DFT results

Calculations on K3BaNb4O12 (Im-3m) with r²SCAN yield a rigidity modulus of 121 GPa and an elastic modulus of 300 GPa.